{"compound": "Rh(111) + 16.1 F/nm² (adsorbed on the bare surface)", "system": "reaction F(g) → F(surface), cell area 0.75 nm²", "method": "RPBE//r2SCAN+rVV10", "remark": "r2SCAN+rVV10 missed its lab check; a rebuilt layer, which a real surface needn't reach; r2SCAN+rVV10's magnetism here may be an artefact", "ΔEr averaged over coverage from 0 to this value [eV]": -2.82}
{"compound": "substitutional carbon (C_O) with additional hydrogen near the a-Al2O3/a-In3GaZn2O8 heterointerface", "system": "depth in a-In3GaZn2O8 = 2.3 Å, relative to interface 1", "method": "TASK", "remark": "one site in one model; the glass itself may hold the carrier; the passivant doesn't stay bonded at the defect; includes a wider rearrangement of the stack; an unsure charge correction; the same calculation in HSE06 missed its lab check", "Et − Ev (+5/-1), a-In3GaZn2O8 [eV]": 1.79}
{"compound": "wurtzite AlN", "space_group": "No. 186", "system": "rhenium incorporated on the aluminum sublattice (Re(Al)), spin-polarized, total moment 0 μB at charge state +4 and 1 μB at charge state +3", "method": "DD-r2SCAN", "remark": "an unsure charge correction", "E(+4/+3) - E_VBM [eV]": 0.45, "E_CBM - E(+4/+3) [eV]": 6.20}
{"compound": "indium gallium oxide (amorphous, 2 In per 1 Ga)", "system": "O atom (bonded to 1 In and 2 Ga; 3.91 Å from the defect) at interstitial H (charge -1; as H on metal; nearest metals Ga at 1.6 Å, In at 2.1 Å, In at 2.6 Å, In at 3.2 Å and In at 3.5 Å)", "method": "LAK on r2SCAN geometries", "remark": "such values missed their lab check; a learned potential made the glass; usually not the lowest form at this charge", "oxygen-17 quadrupolar coupling C_Q [MHz]": 3.45}
{"compound": "Pd(111) (clean surface)", "system": "ordered monolayer of the thiol C4H10S (R-SH → RS* + ½ H2, R = butyl), molecular coverage 3.81 nm⁻², 1 per periodic cell", "method": "rev-vdW-DF2", "remark": "not checked against measurements; r2SCAN+rVV10's magnetism here may be an artefact", "reaction energy per molecule relative to the uncoated surface and gas-phase molecules (negative = favorable) [eV]": -1.91, "area-normalised energy of reaction between the uncoated substrate and the vapour (negative when exothermic) [eV/nm²]": -7.3, "work function of the surface without the monolayer [eV]": 5.61}
{"compound": "Hf–N bond cleavage in Hf(OH)3-NHHf(OH)3 (a cluster model of an oxidized hafnium nitride surface) by HF in aqueous solution", "system": "explicit solvation by 3 further H2O, 1 mol dm⁻³ etchant, mechanism in which the metal first coordinates the new ligand", "method": "B3LYP-D4/C-PCM", "remark": "this method missed its lab check; the metal has fewer neighbors than in many solids, so may react far more easily than its film; the metal may hold too few waters; ωB97M-V's barriers on metals are below measured ones; forms with a further bridge, which can be much lower, were left out", "free-energy increase ΔG at 25 °C between the two states identified by ωB97M-V as setting the barrier [kJ mol⁻¹]": 53.6}
{"compound": "amorphous phase of InGaZnO4 (3 K/ps quench)", "system": "O atom (neighbours In at 2.06 Å (which has 5 O), Zn at 2.07 Å (5 O), In at 2.19 Å (6 O), In at 2.55 Å (6 O)), non-defective cell, melt-quench realization 6, spectrum broadened by 1 eV, photon energies calibrated using the experimental ZnO peak", "method": "LAK with a full core hole on r2SCAN geometries", "remark": "not checked against measurements; a learned potential made the glass", "oxygen K-edge photoabsorption cross section at peak 1 of 4 [Mb]": 1.01, "maximum cross-section σ_max of O K-edge absorption peak 2 of 4 [Mb]": 0.77, "O K-edge absorption cross section at the 3rd of 4 peaks [Mb]": 0.38, "σ_abs at the 4th of 4 O K-edge maxima [Mb]": 0.38}
{"compound": "nitrided SiO2 on Si0.75Ge0.25(110) strained to Si", "system": "Si atom (bonded to 1 N at 1.69 Å and 2 Si at 2.31 Å; 1.7 Å from the defect's centre; 1.2 Å into the Si0.75Ge0.25 from the interface) at an N dangling bond (backed by two Si) (charge +1; 0.2 Å into the Si0.75Ge0.25 from the interface) in a stack", "method": "HSE06 hybrid DFT", "remark": "one small model of the interface; the defect has rebonded away from its first site", "net charge on Si from ground-state IAO population analysis [e]": 0.63}